* Mo2CSi (R-3m): revTPSS (remark: doubtful: it includes the strain energy of another functional's geometry) formation energy -0.16 eV/atom
* Mg3P2 (trimagnesium diphosphide) (Pn-3m): PET-OMat-S (machine-learned potential) formation energy -0.49 eV/atom [measured: Mg3P2 (Ia-3): formation enthalpy -464.42 kJ/mol (298 K)]
* Be3ZnO4 (Amm2): PBE formation energy -2.31 eV/atom
* ordered Mg0.5Zn0.5O (Cm), Cm-ordered, unlike-pair fraction 44%: LAK (remark: doubtful: it includes the strain energy of another functional's geometry) formation energy -2.38 eV/atom
* Fe5NiSnGe (Amm2): TPSS (remark: doubtful: it includes the strain energy of another functional's geometry) formation energy -0.06 eV/atom
* CoAl (cobalt monoaluminide) (Imma): MACE-MPA-0 (machine-learned potential) formation energy -0.27 eV/atom [measured: CoAl (Pm-3m): formation enthalpy -26 kcal/mol (298 K)]
* Ta3SbO10 (Pmm2): PBEsol formation energy -2.50 eV/atom
* In2GaAlO6 (R3): PBE formation energy -1.94 eV/atom